Simulation summary

Task: estimate the HSE06 hybrid DFT result for monoclinic Cd₂Ge₂PAs₃ in No. 5.
Answer: calculated smallest direct gap 0.722 eV and hole mass (harmonic mean over directions) 0.107 m_e

Task: estimate the r²SCAN+rVV10 result for tetragonal YRuSi (yttrium ruthenium silicide) in No. 129.
Answer: density of states within about 0.2 eV of the Fermi level 0.589 states/eV per atom